{"formula": "Li2Mg2Hg3Al2S9", "sg": "P1", "case": "(-312) surface", "xc": "r2SCAN+rVV10", "specific surface energy [J m-2]": 0.65}
{"formula": "Na₃As", "sg": "Fm3̄m", "experiment": "Na3As (P63/mmc): formation enthalpy = -217.7 kJ/mol", "xc": "r2SCAN+rVV10", "E_f [eV/atom]": -0.51}
{"formula": "Hf₃Si₄SbTe", "sg": "Cmcm", "xc": "r²SCAN", "V/N [Å3/atom]": 18.8}
{"formula": "Sr₄Ti₃GeO₁₂", "sg": "P4/mnc", "xc": "r²SCAN", "hydrogenic donor binding energy [meV]": 0.9, "effective donor Bohr radius aD [Å]": 45.4, "effective static dielectric constant seen by a point charge": 180.9}
{"formula": "La₂₄V₇O₄₅(BO₃)", "sg": "P1", "xc": "HSE", "V/N [Å3/atom]": 15.9}
{"formula": "VW₈", "sg": "I4/mmm", "xc": "r²SCAN", "calculated density [g cm⁻³]": 17.97, "signed distance to the hull of all other phases (positive above) [meV/atom]": 4, "cohesive energy [eV/atom]": 7.65, "total DOS at the Fermi energy [per eV per atom]": 0.35}
{"formula": "Ir19Al17Si25", "sg": "I-4m2", "xc": "r²SCAN", "elastic shear modulus [GPa]": 62, "elastic modulus [GPa]": 167}
{"formula": "Y₂GaAlO₆", "sg": "P2₁/c", "xc": "r²SCAN", "calculated density [g cm⁻³]": 5.81, "signed distance to the hull of all other phases (positive above) [meV/atom]": 23, "cohesive energy [eV/atom]": 6.49}
{"formula": "normal spinel Mg2TiO4", "sg": "Fd-3m", "case": "element: O", "xc": "r²SCAN", "formation energy of a surface O vacancy [eV]": 5.13}
{"formula": "CaPd3Ti4O12", "sg": "Im-3", "xc": "r²SCAN", "elongation of the equilibrium crystal habit": 1, "flatness of the Wulff construction": 1, "surface energy weighted by Wulff facet area fractions [J m-2]": 1.19, "5 nm particle formation energy [eV/atom]": -2.359, "sphericity Ψ of the equilibrium particle shape": 0.95}
{"formula": "Ta5Ni21Pt5Te10", "sg": "I-4", "xc": "r²SCAN", "E_f [eV/atom]": -0.33}
{"formula": "Ca₂Cd₁₅Al₂Si₆O₃₂", "sg": "P1̄", "xc": "HISS", "computed Eg (HISS) [eV]": 4.01}
{"formula": "GeSe", "sg": "Pmmn", "xc": "r2SCAN+rVV10", "net magnetization [μ_B/atom]": 0.00}
{"formula": "V₆CN", "sg": "P1̄", "xc": "r²SCAN", "E_f [eV/atom]": -0.59}
{"formula": "InSn₂Sb", "sg": "R3m", "xc": "r2SCAN+rVV10", "E_f [eV/atom]": -0.08}
{"formula": "GaAl₂As₃", "sg": "P3m1", "xc": "r2SCAN+rVV10", "E_f [eV/atom]": -0.55}
{"formula": "BaTa₁₂S₈", "sg": "C2", "xc": "r²SCAN", "calculated density [g cm⁻³]": 9.89, "signed distance to the hull of all other phases (positive above) [meV/atom]": 6, "cohesive energy [eV/atom]": 6.73, "total DOS at the Fermi energy [per eV per atom]": 0.41}
{"formula": "CuAlS₂", "sg": "P3m1", "experiment": "CuAlS2 (chalcopyrite, I-42d): band gap = 3.49 eV (direct)", "xc": "HSE", "computed minimum vertical gap between the valence and conduction bands [eV]": 2.78}
{"formula": "Si29S", "sg": "I-4", "xc": "r²SCAN", "E_f [eV/atom]": 0.05}
{"formula": "Ag₃ReO₄Te", "sg": "P2₁2₁2₁", "xc": "r²SCAN", "E_f [eV/atom]": -0.93}
{"formula": "LaNbO₃", "sg": "Pnma", "case": "without spin polarization", "xc": "r²SCAN", "V/N [Å3/atom]": 13.2}
{"formula": "SrPdSe", "sg": "Cmcm", "xc": "r²SCAN", "net magnetization [μ_B/atom]": 0.00}
{"formula": "MnGaO₃", "sg": "P1̄", "case": "(012) surface plane", "xc": "r²SCAN", "specific surface energy [J m-2]": 0.92}
{"formula": "RuOF₂", "sg": "C2/c", "xc": "r²SCAN", "largest site-resolved magnetic moment [μB]": 0.61, "spontaneous magnetization [T]": 0.00, "energy of the lowest non-ferromagnetic order relative to the ferromagnetic state [meV per magnetic atom]": -70}